| crystal | symmetry | case | functional | length of the most stretched Ta–Al bond at 0% compressive strain [Å] | length of the most stretched Ta–Al bond at 0.8% compressive strain [Å] | length of the most stretched Ta–Al bond at 2% compressive strain [Å] | length of the most stretched Ta–Al bond at 4% compressive strain [Å] | length of the most stretched Ta–Al bond at 6% compressive strain [Å] | length of the most stretched Ta–Al bond at 8% compressive strain [Å] |
|---|---|---|---|---|---|---|---|---|---|
| tantalum trialuminide | I4/mmm, #139 | D0₂₂, compression along [100] with every stress except the axial one relaxed | r²SCAN | 2.861 | 2.867 | 2.876 | 2.893 | 2.913 | 2.937 |